First-principles data

When MgV2O6 (C2/m) is calculated with HSE06, the shortest bond length from V to its first coordination sphere is 1.611 Å and the maximum distance from V to its first-shell neighbors is 2.029 Å.

When Ca$_{5}$VO$_{6}$ (#12) is calculated with HSE06 (remark: not the ground state), the shortest bond length from V to its first coordination sphere is 2.273 Å and the maximum distance from V to its first-shell neighbors is 2.284 Å.

When V$_{2}$Al$_{3}$ (#12) is calculated with r2SCAN, the shortest bond length from V to its first coordination sphere is 2.517 Å and the maximum distance from V to its first-shell neighbors is 2.724 Å.